DFT results

crystal; symmetry; method; remark; highest-frequency Γ mode without LO–TO splitting [cm^-1]
fluorite-type CoSi2; Fm-3m; PET-MAD-S 1.6 (machine-learned potential); without LO-TO splitting; 305
Mo₃Ag; Pm3̄m, No. 221; r²SCAN; without LO-TO splitting; 237